First-principles data

compound & case & method & remark & result \\
\hline
m-ZrO₂ (110) slab in vacuum (P21/c, 3 cation layers) & unpassivated & one-shot HSE06 on r2SCAN+rVV10 orbitals and geometries & this method missed its lab check; the k-mesh can miss a band edge & ionisation energy (from the bulk band edge, face with the higher vacuum level) 6.79 eV; ionisation energy (from the bulk band edge, face with the lower vacuum level) 6.69 eV \\
Pca2_1 HfO₂ (100) slab in vacuum (4 cation layers) & polar axis: c, adsorbed H₂O: 2 per face, cell area: 25 Å² & one-shot HSE06 on r2SCAN+rVV10 orbitals and geometries & this method missed its lab check; sensitive to the arrangement of H; the k-mesh can miss a band edge & ionisation energy (from the bulk band edge, mean of both faces) 6.62 eV \\
unsupported (112̄0) nanosheet of 16 cation layers taken from the wurtzite polymorph of GaN (P6_3mc) & unpassivated & one-shot HSE06 on r2SCAN+rVV10 orbitals and geometries & not checked against measurements; the k-mesh can miss a band edge & ionisation energy (mean of both faces) 6.66 eV; electron affinity (mean of both faces) 3.57 eV; calculated band gap (counting any surface states) 3.09 eV \\
a free-standing (001) film of 6 cation layers cut from monoclinic (P21/c) Hf0.5Zr0.5O2 & Hf and Zr in alternate planes, at -1.5% biaxial strain, bare & one-shot HSE06 on r2SCAN+rVV10 orbitals and geometries & not checked against measurements; the k-mesh can miss a band edge & ionisation energy (face with the higher vacuum level) 8.25 eV; ionisation energy (face with the lower vacuum level) 8.13 eV; electron affinity (face with the higher vacuum level) 3.12 eV; electron affinity (face with the lower vacuum level) 3.00 eV; calculated band gap (counting any surface states) 5.13 eV \\
freestanding (110)-oriented film of rocksalt MgO (Fm-3m, 10 cation layers thick) & 2 added O per 50 Å² on each face, bound as peroxide, 2×2 supercell & r2SCAN+rVV10 & the same calculation in HSE06 missed its lab check; the k-mesh can miss a band edge & ionisation energy (from the bulk band edge, mean of both faces) 6.02 eV \\
a free-standing (101) film of 6 cation layers cut from rutile (P42/mnm) TiO2 & in-plane lattice relaxed, with areas as cut, bare & HSE06 on r2SCAN+rVV10 geometries & not checked against measurements; the k-mesh can miss a band edge & ionisation energy (mean of both faces) 7.70 eV; electron affinity (mean of both faces) 4.11 eV; calculated band gap (counting any surface states) 3.59 eV \\
slab model of the tetragonal HfO₂ (101) surface (P42/nmc, free-standing, 6 cation layers) & indexed on a 3.6 × 3.6 × 5.2 Å cell, bare, doped with 1 Ta for Hf and 1 N for O per 45 Å² cell, dopants in the middle layers & one-shot HSE06 on r2SCAN+rVV10 orbitals and geometries & not checked against measurements; the doped film is only metastable; the k-mesh can miss a band edge & ionisation energy (face with the higher vacuum level) 7.87 eV; ionisation energy (face with the lower vacuum level) 7.85 eV; electron affinity (face with the higher vacuum level) 2.38 eV; electron affinity (face with the lower vacuum level) 2.35 eV; calculated band gap (counting any surface states) 5.49 eV \\